Simulation summary

MgBaF4 (space group Cmcm) by r²SCAN+rVV10 -> crystal density 4.73 g/cm3, decomposition energy (negative if stable) 13 meV per atom, cohesive energy per atom 5.32 eV per atom [observed: MgBaF4 (orthorhombic, Cmc21): density 4.539 g/cm³ (293 K, X-ray density)]